Calculated properties

| formula | space group | method | remark | ΔE_mix vs. Imma SiS and Imma GeS [meV/atom] |
|---|---|---|---|---|
| Si3GeS4 | C2 | DFT (LDA) | doubtful: it includes the strain energy of another functional's geometry | 1.471 |
| SiGeS2 | C2 | HSE06+D3 | - | 11.12 |